{"compound": "4H-SiC", "space_group": "P6₃mc, no. 186", "system": "Mn replacing Si (MnSi), 4H polytype, charge 0, spin 3/2, on the hexagonal site of Si, about C3v symmetry, nucleus: C with 4 Si at 1.87 to 1.89 Å, 4.76 Å from the atom with the most spin, mean of 3 alike", "method": "DD-PBE0 on HSE06 geometries", "remark": "may be spin-contaminated", "isotropic ¹³C hyperfine coupling constant [MHz]": 2.00, "dipolar ¹³C hyperfine coupling constant T (A∥ = a_iso + 2T) [MHz]": 0.33, "site spin magnetisation (Voronoi-cell integration) [electrons]": 0.006}
{"compound": "cubic diamond (C)", "system": "pair made of substitutional N and a vacancy (NC–VC), charge -1, spin 1, about C3v symmetry, nucleus: C with 4 C at 1.53 to 1.55 Å, 2.44 Å from the atom with the most spin, mean of 3 alike", "method": "PBEsol on HSE06 geometries", "isotropic ¹³C hyperfine coupling constant [MHz]": 13.5, "dipolar ¹³C hyperfine coupling constant T (A∥ = a_iso + 2T) [MHz]": 1.78, "site spin magnetisation (Voronoi-cell integration) [electrons]": 0.028}